Computed values

r²SCAN ΔSCF on r²SCAN+rVV10 geometries predicts that a Sb atom (in C6H18Cl2GeSbSi2; bonded to Ge and 2 Si) of the adsorbed product of the step O-GeCl3* + Sb(SiMe3)3 → O-GeCl2(Sb(SiMe3)2)* + SiMe3Cl (earlier: GeCl4 binds at O-H and loses Cl as HCl) on α-cristobalite SiO2(101) with 4.9 single silanols per nm² (coverage 0.61 per nm²) (remark: its lab check passed, but had no case like this; its calibration, in a metal, may not carry over; the product may have lower forms; less sure, as electrons probably drifted into a level that the hole pulls down) has a core-level Sb 3d5/2 binding energy (from the vacuum level of the adsorbate-free surface, calibrated to one measured line) of 533.90 eV.